Compound, Case, Method, Remark, Result
O₀.₆La₀.₄ glass, Ag interstitial, HSE06, this method missed its lab check; a learned potential made the glass; only 2 of 5 sites gave a value, "σ of the vertical level E − E_V over sites, q = +1 → +2 0.02 eV; σ of the vertical level E − E_V over sites, q = +1 → 0 0.20 eV"
O₀.₆₆₆₇Si₀.₃₃₃₃ glass, Ti interstitial, HSE06, this method missed its lab check; a learned potential made the glass; HSE06 spreads holes too much in silica, "σ of the vertical level E − E_V over sites, q = +2 → +1 0.29 eV; σ of the vertical level E − E_V over sites, q = +1 → +2 0.33 eV; σ of the vertical level E − E_V over sites, q = 0 → +1 0.30 eV"
O₀.₆₆₆₇Hf₀.₃₃₃₃ glass, vanadium atom occupying a Hf site, HSE06, this method missed its lab check; a learned potential made the glass; often inside a band, "σ of the vertical level E − E_V over sites, q = -1 → -2 0.27 eV"
O₀.₆₃₆₄La₀.₁₈₁₈Si₀.₁₈₁₈ glass, N interstitial, HSE06, this method missed its lab check; a learned potential made the glass, "σ of the vertical level E − E_V over sites, q = -3 → -2 0.61 eV"
O₀.₄₅₄₅Hf₀.₁₈₁₈Si₀.₁₈₁₈N₀.₁₈₁₈ glass, B atom occupying a Si site, HSE06, this method missed its lab check in oxides; a learned potential made the glass; only 2 of 6 sites gave a value, "σ of the vertical level E − E_V over sites, q = -1 → 0 0.22 eV"
O₀.₇₁₄₃Ta₀.₂₈₅₇ glass, Te atom occupying a Ta site, HSE06, this method missed its lab check; a learned potential made the glass, "σ of the vertical level E − E_V over sites, q = +1 → 0 0.13 eV; σ of the vertical level E − E_V over sites, q = 0 → +1 0.41 eV; σ of the vertical level E − E_V over sites, q = 0 → -1 0.34 eV; σ of the vertical level E − E_V over sites, q = -1 → 0 0.22 eV"
amorphous Zr2Al2O7, interstitial Cu, HSE06, this method missed its lab check; a learned potential made the glass; only 3 of 6 sites gave a value, "σ of the vertical level E − E_V over sites, q = 0 → +1 0.85 eV; σ of the vertical level E − E_V over sites, q = 0 → -1 0.68 eV"
O₀.₆La₀.₂Al₀.₂ glass, Zn atom occupying an Al site, HSE06, this method missed its lab check; a learned potential made the glass, "σ of the vertical level E − E_V over sites, q = 0 → -1 0.38 eV"